DFT results

We ran r2SCAN+U on NiSn(SO₄)₂(100) [C2/m] (terminated by a half-occupied layer of O over O) and found that its depth of empty surface states below the conduction band minimum is 0.64 eV and its mean in-plane tensile surface stress is 0.1 N/m.